DFT results

We ran hybrid DFT (HSE06) on CuAuSn (I4/mmm, No. 139) (ε_biax = +1% in the (001) plane) and found that its volume is 18.5 Å³ per atom.

When CaAs2 (Cmcm, No. 63) is calculated with SevenNet-0 (machine-learned potential) (remark: doubtful: it relaxed to a cell whose proportions differ from the given one's by over 8%), the volume is 23.1 Å³ per atom.

When GaBAs2 (P-4m2, No. 115) (under 12 GPa pressure) is calculated with DFT (r2SCAN), the volume is 16.3 Å³ per atom.

We ran hybrid DFT (HSE06) on LiBS2 (lithium metathioborate) (I-42d, No. 122) and found that its volume is 14.6 Å³ per atom.

We ran DFT (LDA) on BaMgO2 (P4/nmm, No. 129) and found that its volume is 14.6 Å³ per atom.

We ran PET-MAD-S 1.6 (machine-learned potential) on Zr2Ta2C3Si (Imm2, No. 44) and found that its volume is 13.5 Å³ per atom.

We ran mBEEF on Ca4Mg2Sb3As (Cm) and found that its volume is 29.6 Å³ per atom.

We ran DFT (PBEsol) on BaYAu2 (P4/mmm) and found that its volume is 25.9 Å³ per atom.